Formula  Symmetry  Functional  Density [g/cm³]  Energy above competing phases [meV/atom]  Cohesive energy [eV/atom]  States at Fermi level [per eV per atom]
MgAg4In  C2/m  DFT-r2SCAN  8.68  7  2.70  0.25